Al$_2$GaP$_3$ in Cc, no. 9 by GLLB-SC (remark: doubtful) → average electron effective mass 0.36 m_0